DFT results

Compound & Symmetry & Case & Theory & Softest optical mode frequency at q = 0 (negative if unstable) [1/cm] \\
\hline
Sn6SiO8 & F-43m & at 5 GPa & DFT-PBEsol & -69.33 \\
Na2InScS4 & P-3m1 & - & DFT-HSE06 & 37.97 \\